Simulation summary

ordered InBr0.5Cl0.5 (Pmmn, #59), 4/4 superlattice
functional: r2SCAN
remark: doubtful: it includes the strain energy of another functional's geometry
formation energy: -0.84 eV/atom

ScInTe2 (P-6m2, #187), 2/2 superlattice
functional: PET-OMat-S (machine-learned potential)
shear modulus (Hill average): 9.10 GPa
Young's modulus (Hill average): 22.44 GPa
Poisson's ratio (Hill average): 0.233
longitudinal speed of sound in a polycrystal: 2.215 km/s
transverse speed of sound in a polycrystal: 1.307 km/s
elastic Debye temperature: 135.3 K